Calculated properties

DFT (r2SCAN) gives La2SiO4Te in #57 a 1D u_rms(La) at 0 K of 0.034 Å, a 1D u_rms(Si) at 0 K of 0.041 Å, a 1D u_rms(O) at 0 K of 0.056 Å and a 1D u_rms(Te) at 0 K of 0.038 Å.